quartz (silica) (P3221, No. 154), Al_Si–Li_i complex, q = 0, point group C2 / HSE06 at r2SCAN's lattice / mean Al–O distance (defect Al to 4 O neighbours): 1.734 Å
hafnon (hafnium silicate), Al_Si center, q = -1, D2d / HSE06 at r2SCAN's lattice / mean Al–O distance (defect Al to 4 O neighbours): 1.727 Å